Compound & Symmetry & Functional & Remark & Alloy formation enthalpy from the Fm-3m parent compounds Li$_{2}$O and Ag$_{2}$O [meV atom⁻¹] \\
\hline
LiAg$_{3}$O$_{2}$ & Pn-3m & MS-PBEl & doubtful: the cell and its end members may not have kept one structure & 120.4 \\